At the r2SCAN+rVV10 level, CsCuHfS3 (Cmcm) shows a ρ of 5.61 g cm⁻³, an E_hull (compound itself excluded from the hull) of -103 meV/atom and a cohesive energy (E_coh) of 4.98 eV atom⁻¹.

According to GGA-PBEsol, Hf3Ti3C2N3 (Cm) has a total magnetic moment per atom of 0.00 μB/atom.

According to r²SCAN, the (01-11) surface plane of Lu2O2S (lutetium oxysulfide) (P-3m1) has a surface energy σ of 0.87 J/m^2.

At the r²SCAN level, LiZrTiTaC2S2(0001) surface (R3m) shows a surface energy σ of 0.69 J/m^2.

At the r²SCAN level, Ni2SnTe2 (P63/mmc) shows an average volume per atom of 21.4 Å^3/atom.

At the r2SCAN+rVV10 level, CsTa4Ru7Ge2As4 (I-4m2) shows an average volume per atom of 18.7 Å^3/atom.

According to r²SCAN, BaGeSe2 (Pbcm) has a formation energy from the elements of -1.28 eV atom⁻¹.

According to r²SCAN, a neutral N vacancy in HfZr4N (C2/c) (N-rich) has an E_form of 4.03 eV.

At the DD-RSH-CAM with spin-orbit coupling level, LiGaGe2N4 (I-4) shows a theoretical lowest direct band-to-band transition energy minus band gap in DD-RSH-CAM of 0.00 eV.

At the r²SCAN level, ordered TiGe0.5Si1.5(001) surface (Amm2) (remark: on the Si side of (001), nearest to Si) shows an activation barrier Ea for H2O(ads) dissociation calculated with the r2SCAN functional of 0.82 eV, a r²SCAN barrier height Eb for dissociative chemisorption of gaseous H2O of 0.45 eV and a transition-state energy ETS for dissociative adsorption of H2O (r²SCAN) of 0.45 eV.

At the r²SCAN level, GdCo2AsN (Cmcm) shows an average volume per atom of 13.5 Å^3/atom.

At the r2SCANh level, KBa16Bi7In7IO48 (F-43m) shows a theoretical bandgap of 1.52 eV.

According to r²SCAN, Zn2Si5O12 (P1) has a formation energy from the elements of -2.69 eV atom⁻¹.

According to r²SCAN, Tl2La4O4Te3 (I4/mmm) has an average volume per atom of 25.3 Å^3/atom.

At the r²SCAN level, Pt2Zn(105) surface (I4/mmm) shows a WF of 5.24 eV.

At the r2SCAN+rVV10 level, Th2Mg3Bi3 (P63/mcm) shows a ρ of 8.26 g cm⁻³, a cohesive energy (E_coh) of 3.52 eV atom⁻¹ and a DOS(EF) of 0.737 per eV per atom.